Calculated properties

Calculations on the band of the bend of OH bonded to Hf and Si (mixed with the Si-O stretch of OH bonded to Si; bend of OH bonded to Si; 2 modes per cell) at the reacting site before the step Hf-O-H* + Zr(NMe2)4 → Hf-O-Zr(NMe2)3* + HNMe2 (earlier: HfCl4 binds at O-H and loses Cl as HCl, then H2O replaces the grafted group's Cl with OH, releasing HCl (three times)) on (101)-oriented alpha-cristobalite SiO2 with 4.9 Q3 Si-OH surface sites per nm² (1.6 nm² surface cell) with rev-vdW-DF2 (remark: not checked against measurements) yield an IR intensity per cell with the field normal to the surface of 15 km/mol.